First-principles data

A gold substitutional paired with a hydrogen interstitial in Si (charge -1, spin 1/2, about C1 symmetry, nucleus: Si with 3 Si at 2.32 to 2.34 Å, 1 H at 2.40 Å and 1 Au at 2.41 Å, 4.08 Å from the atom with the most spin) was studied in DD-PBE0 on HSE06 geometries, where its spin density integrated over the atom's Voronoi cell equals 0.006 electrons.